the transition state for the gas-phase ligand-exchange reaction BBr$_{3}$ + SiCl$_{4}$ → BBr$_{2}$Cl + SiBrCl$_{3}$ (singlet path) was studied in ωB97X-D3(BJ), where its B···Br separation in the bond undergoing cleavage equals 2.07 Å, its Mayer bond order of the scissile boron–bromine bond equals 0.88, its Si···Cl separation in the bond undergoing cleavage equals 2.32 Å, its Mayer bond order of the scissile silicon–chlorine bond equals 0.69, its forming B–Cl bond length equals 1.93 Å and its Mayer bond order of the forming B-Cl bond equals 0.84.